Computed values

| Formula | Symmetry | Case | experiment | Theory | Calculated width of the largest electronic gap close to E$_{F}$ [eV] | Calculated occupied-unoccupied gap [eV] | Cell spin magnetic moment [Bohr magnetons] | Maximum local spin moment [Bohr magnetons] |
|---|---|---|---|---|---|---|---|---|
| orthorhombic TiCaO$_{3}$ | Pnma | phosphorus-for-oxygen substitution (5-fold site), substitution level 1/24 | undoped TiCaO3 (Pnma): band gap = 3.6 eV (approximate) | HSE06 | 1.439 | 1.439 | 1 | 0.441 |